r2SCAN gives Cu4S3 [P-3m1] a magnetic moment of 0.00 Bohr magnetons per atom.